BaCoO<sub>6</sub>PbU (F-43m) by GGA-PBEsol → highest phonon frequency at q = 0 for the cell used in the calculation 680.0 cm-1, largest on-site spin moment 2.391 μ_B
V5SeS3 (Cm) by MACE-MPA-0 (machine-learned potential) → highest phonon frequency at q = 0 for the cell used in the calculation 291.3 cm-1, E<sub>mix</sub> (ref. V<sub>5</sub>Se<sub>4</sub> and V<sub>5</sub>S<sub>4</sub>, both I4/m) 7.891 meV/atom
strontium niobium oxide (SrNb<sub>2</sub>O<sub>6</sub>) (P-31m) by vdW-DF3-opt1 → highest phonon frequency at q = 0 for the cell used in the calculation 726.7 cm-1
Cl<sub>3</sub>IIn<sub>2</sub>RbTl (Pm) by GGA-PBEsol → highest phonon frequency at q = 0 for the cell used in the calculation 137.2 cm-1